{"formula": "adsorbate-free W(110)", "case": "surface W atom (bonded to H and 10 W; level with the adsorbate-free surface's top heavy atom) beside reacted SiH3(NiPr2) (split into C6H16NSi (on W) and H (on W)), 0.88 nm⁻² coverage", "xc": "r²SCAN ΔSCF on r²SCAN+rVV10 geometries", "remark": "its lab check passed, but had no case like this; other products may be lower", "W 4f7/2 core-electron binding energy (CEBE) from E_F on a scale anchored to one measured line [eV]": 31.17, "W 4f7/2 binding energy shift relative to the substrate peak [eV]": -0.23, "W 4f7/2 core-level shift excluding final-state screening, relative to the same line of the substrate [eV]": -0.07, "ΔBE_final(W 4f7/2) vs. substrate peak [eV]": -0.16}